La2RhIr3 in R-3m
functional: r²SCAN
permittivity at 633 nm (ε1): -13
permittivity at 633 nm (ε2): 27

Ti4PdCu in P4/mmm
functional: r²SCAN
permittivity at 633 nm (ε1): -3.6
permittivity at 633 nm (ε2): 33

CuIrS4 in P21/c
functional: r²SCAN
permittivity at 633 nm (ε1): 5.2
permittivity at 633 nm (ε2): 13

HfMo$_{2}$Nb$_{2}$ in Cmcm, orthorhombic
functional: r²SCAN
permittivity at 633 nm (ε1): -3.0
permittivity at 633 nm (ε2): 25

AsSc$_{2}$Se in P4/mmm, tetragonal
functional: r²SCAN
permittivity at 633 nm (ε1): 5.3
permittivity at 633 nm (ε2): 6.0

Pd$_{2}$RhTe$_{6}$ in C2/m, monoclinic
functional: r2SCAN+rVV10
permittivity at 633 nm (ε1): -3.9
permittivity at 633 nm (ε2): 23

HfNi$_{4}$P$_{2}$ in P4$_{2}$/mnm, tetragonal
functional: r²SCAN
permittivity at 633 nm (ε1): -2.1
permittivity at 633 nm (ε2): 11

Ga$_{2}$La$_{6}$N in C2/m, monoclinic
functional: r²SCAN
permittivity at 633 nm (ε1): -3.3
permittivity at 633 nm (ε2): 18

Ba$_{2}$Pd$_{2}$Sr$_{3}$ in C2/m, monoclinic
functional: r²SCAN
permittivity at 633 nm (ε1): -5.5
permittivity at 633 nm (ε2): 10

CSc$_{8}$Se$_{3}$Te$_{4}$ in R$\bar{3}$m, rhombohedral
functional: r²SCAN
permittivity at 633 nm (ε1): 1.9
permittivity at 633 nm (ε2): 7.2

Ag$_{6}$Mg$_{5}$ in Immm, orthorhombic
functional: r²SCAN
permittivity at 633 nm (ε1): -21
permittivity at 633 nm (ε2): 11

Ca$_{2}$Ga$_{3}$Zn in Cm, monoclinic
functional: r²SCAN
permittivity at 633 nm (ε1): 8.3
permittivity at 633 nm (ε2): 25

Ba$_{2}$Pd$_{3}$Sb$_{4}$Sc in P$\bar{4}$m2, tetragonal
functional: r2SCAN+rVV10
permittivity at 633 nm (ε1): 6.0
permittivity at 633 nm (ε2): 9.9

NSnSr$_{2}$ in Cmcm, orthorhombic
functional: r2SCAN+rVV10
permittivity at 633 nm (ε1): 5.9
permittivity at 633 nm (ε2): 8.3

Ir$_{3}$P$_{4}$RhY$_{2}$ in P$\bar{4}$m2, tetragonal
functional: r²SCAN
permittivity at 633 nm (ε1): 5.2
permittivity at 633 nm (ε2): 15

Ru$_{2}$Ti$_{3}$ in P4/mmm, tetragonal
functional: r²SCAN
permittivity at 633 nm (ε1): 18
permittivity at 633 nm (ε2): 34